First-principles data

1. amorphous ternary oxide containing indium and gallium in a mole ratio of 3 to 1, In atom (bonded to 5 O at 2.01 to 2.24 Å), sample 7, generated by quenching, no defect introduced: HSE06 on r2SCAN geometries (remark: such values missed their lab check, which had only other elements; a learned potential made the glass; the sign means little, as η is near 1) QCC C_Q for In-115 277 MHz
2. In2O3 in the amorphous state, In atom (bonded to 5 O; 3.75 Å from the defect) at interstitial H (charge +1; as a hydroxyl; nearest metals In at 2.6 Å, In at 2.7 Å, In at 2.7 Å, In at 2.9 Å and In at 2.9 Å): HSE06 on r2SCAN geometries (remark: such values missed their lab check, which had only other elements; a learned potential made the glass) QCC C_Q for In-115 -251 MHz